Q: What does r²SCAN+rVV10 give for Ta$_{15}$Se$_{28}$ (No. 150)?
A: The bulk modulus is 52 GPa.

Q: What does r2SCAN give for Fe$_{7}$AlB$_{6}$ (No. 51)?
A: The bulk modulus is 227 GPa.

Task: estimate the r²SCAN+rVV10 result for PuB$_{6}$O$_{12}$ (No. 148).
Answer: bulk modulus 20 GPa

Task: estimate the r2SCAN result for Sr2Hf3Te2 (I4/mmm).
Answer: bulk modulus 47 GPa

Task: estimate the r2SCAN result for SiNF (No. 29).
Answer: bulk modulus 51 GPa

Q: What does r²SCAN+U give for Fe$_{2}$RhBO$_{6}$ (No. 19)?
A: The bulk modulus is 207 GPa.

Q: What does r2SCAN give for BeScAlO$_{4}$ (No. 62)?
A: The bulk modulus is 210 GPa.

Q: What does r2SCAN give for Sc2Nb3Si4 (Cmcm)?
A: The bulk modulus is 150 GPa.

Task: estimate the r2SCAN result for La$_{2}$Pd$_{6}$Si (No. 166).
Answer: bulk modulus 124 GPa

Q: What does PBEsol give for TiWN3 (Cmcm)?
A: The bulk modulus is 300 GPa.

Task: estimate the r2SCAN result for Ti$_{2}$Co$_{9}$Al (No. 123).
Answer: bulk modulus 183 GPa

Q: What does r2SCAN give for BaScHf$_{2}$N$_{4}$ (No. 166)?
A: The bulk modulus is 182 GPa.

Task: estimate the r²SCAN+rVV10 result for 6H-boron nitride.
Answer: bulk modulus 395 GPa
In the lab, BN (zincblende, F-43m) shows a bulk modulus of 382 GPa (angle-dispersive XRD).

Task: estimate the r2SCAN result for KWO$_{3}$ (No. 63).
Answer: bulk modulus 117 GPa

Task: estimate the r2SCAN result for MnFe$_{2}$Ge$_{2}$ (No. 51).
Answer: bulk modulus 111 GPa

Task: estimate the r²SCAN+rVV10 result for Cs$_{2}$Au$_{2}$SnS$_{4}$ (No. 70).
Answer: bulk modulus 20 GPa

Task: estimate the r2SCAN result for Li$_{2}$Si$_{4}$O$_{9}$ (lithium tetrasilicate) (No. 14).
Answer: bulk modulus 60 GPa

Q: What does r²SCAN+rVV10 give for BiAs$_{3}$O$_{6}$ (No. 62)?
A: The bulk modulus is 19 GPa.

Task: estimate the r²SCAN+U result for PdTi$_{2}$O$_{6}$ (No. 136).
Answer: bulk modulus 232 GPa

Task: estimate the r²SCAN+rVV10 result for In$_{12}$Sn$_{5}$Te$_{12}$ (No. 217).
Answer: bulk modulus 30 GPa

Task: estimate the r2SCAN result for KY$_{4}$Th$_{3}$As$_{6}$Te$_{2}$ (No. 10).
Answer: bulk modulus 67 GPa

Task: estimate the r2SCAN result for Sn$_{3}$GeO$_{6}$ (No. 146).
Answer: bulk modulus 33 GPa

Task: estimate the PBEsol result for Ti$_{3}$Ta$_{2}$Ir$_{3}$O (No. 193).
Answer: bulk modulus 241 GPa

Task: estimate the r2SCAN result for ScZr$_{5}$ZnSb (No. 71).
Answer: bulk modulus 98 GPa

Task: estimate the r2SCAN result for KIn$_{3}$Ga$_{2}$O$_{8}$ (No. 166).
Answer: bulk modulus 156 GPa

Task: estimate the r2SCAN result for AuHf$_{4}$Te$_{8}$ (No. 164).
Answer: bulk modulus 37 GPa

Q: What does r2SCAN give for RbMnCoAs2 (I-4m2)?
A: The bulk modulus is 34 GPa.

Task: estimate the r²SCAN+rVV10 result for MgF$_{2}$ (magnesium difluoride) (No. 62).
Answer: bulk modulus 44 GPa
When it is measured, the bulk modulus is 163 GPa (PbCl2 type).

Q: What does r2SCAN give for Sr3B8O13F4 (Cm)?
A: The bulk modulus is 115 GPa.

Q: What does r²SCAN+rVV10 give for Pb$_{2}$AcBr$_{2}$F$_{5}$ (No. 194)?
A: The bulk modulus is 35 GPa.

Task: estimate the r²SCAN+rVV10 result for CdPtO$_{2}$(OH)$_{2}$ (No. 12).
Answer: bulk modulus 118 GPa

Q: What does r2SCAN give for TaRe$_{4}$C$_{3}$ (No. 187)?
A: The bulk modulus is 391 GPa.